Q: What does PBEsol give for CrPtNi3 (space group C2/m)?
A: The lowest optical-branch frequency at the BZ center (negative for an imaginary mode) is 96.32 cm⁻¹.

Task: estimate the PBEsol result for Zr4C2O (space group C2/m).
Answer: lowest optical-branch frequency at the BZ center (negative for an imaginary mode) 177.6 cm⁻¹

Task: estimate the r²SCAN result for CoPdNi5 (space group R3m, #160).
Answer: lowest optical-branch frequency at the BZ center (negative for an imaginary mode) 58.62 cm⁻¹

Task: estimate the SevenNet-0 (machine-learned potential) result for CdHgZnS3 (space group P21, #4).
Answer: lowest optical-branch frequency at the BZ center (negative for an imaginary mode) 38.18 cm⁻¹

Task: estimate the PET-OMAD-S (machine-learned potential) result for RuCuAl4 (space group P4/nbm, #125).
Answer: lowest optical-branch frequency at the BZ center (negative for an imaginary mode) 110.3 cm⁻¹

Q: What does PET-MAD-S 1.6 (machine-learned potential) give for TaNbMoP3 (space group Amm2, #38)?
A: The lowest optical-branch frequency at the BZ center (negative for an imaginary mode) is 100.1 cm⁻¹.

Task: estimate the PBEsol result for FePt4Ni4 (space group I4/mmm, #139).
Answer: lowest optical-branch frequency at the BZ center (negative for an imaginary mode) 95.36 cm⁻¹

Task: estimate the PET-MAD-S 1.6 (machine-learned potential) result for Ba5AuAg4 (space group P4/mmm, #123).
Answer: lowest optical-branch frequency at the BZ center (negative for an imaginary mode) 16.13 cm⁻¹

Q: What does PBEsol give for Cs2VOF5 (space group I4mm)?
A: The lowest optical-branch frequency at the BZ center (negative for an imaginary mode) is 52.53 cm⁻¹.

Task: estimate the PBEsol result for TaPt (space group P4/mmm, #123).
Answer: lowest optical-branch frequency at the BZ center (negative for an imaginary mode) 119.1 cm⁻¹

Q: What does MACE-MPA-0+D3(BJ) (machine-learned potential) give for SnSe5 (space group C2/m, #12)?
A: The lowest optical-branch frequency at the BZ center (negative for an imaginary mode) is 63.52 cm⁻¹.

Task: estimate the PET-OMat-S (machine-learned potential) result for Ta3NbC (space group C2/m, #12).
Answer: lowest optical-branch frequency at the BZ center (negative for an imaginary mode) 77.52 cm⁻¹

Task: estimate the LDA result for GeBi2Se4 (space group R-3m, #166).
Answer: lowest optical-branch frequency at the BZ center (negative for an imaginary mode) 37.10 cm⁻¹

Q: What does PBEsol give for ScZr7 (space group Immm)?
A: The lowest optical-branch frequency at the BZ center (negative for an imaginary mode) is 70.66 cm⁻¹.

Task: estimate the MEAM (force field) result for Pt4Cu3 (space group I4/mmm).
Answer: lowest optical-branch frequency at the BZ center (negative for an imaginary mode) 48.91 cm⁻¹

Q: What does PET-OMat-S (machine-learned potential) give for Ta8Zn (space group I4/mmm)?
A: The lowest optical-branch frequency at the BZ center (negative for an imaginary mode) is 67.16 cm⁻¹.

Task: estimate the PET-MAD-S 1.6+D3(BJ) (machine-learned potential) result for Cd4HgS4Se (space group Cm).
Answer: lowest optical-branch frequency at the BZ center (negative for an imaginary mode) 22.76 cm⁻¹

Q: What does SevenNet-l3i5 (machine-learned potential) give for Ti3Co2Cu (space group P-3m1, #164)?
A: The lowest optical-branch frequency at the BZ center (negative for an imaginary mode) is 56.35 cm⁻¹.

Task: estimate the PET-MAD-S 1.6 (machine-learned potential) result for Ca4YSe5 (space group I4/mmm, #139).
Answer: lowest optical-branch frequency at the BZ center (negative for an imaginary mode) 50.48 cm⁻¹

Q: What does rVV10 give for ScSbSeTe2 (space group C2/m)?
A: The lowest optical-branch frequency at the BZ center (negative for an imaginary mode) is 39.25 cm⁻¹.

Q: What does PBEsol give for BaAuO2 (space group P63/mmc, #194)?
A: The lowest optical-branch frequency at the BZ center (negative for an imaginary mode) is 27.01 cm⁻¹.

Task: estimate the MACE-MPA-0 (machine-learned potential) result for CaZnO2 (space group Pnma).
Answer: lowest optical-branch frequency at the BZ center (negative for an imaginary mode) 46.40 cm⁻¹

Q: What does PBEsol give for BaAg2Sb2 (space group P4/nmm, #129)?
A: The lowest optical-branch frequency at the BZ center (negative for an imaginary mode) is 19.22 cm⁻¹.

Q: What does MACE-MPA-0 (machine-learned potential) give for Ti3Au5 (space group P4/mmm)?
A: The lowest optical-branch frequency at the BZ center (negative for an imaginary mode) is 52.31 cm⁻¹.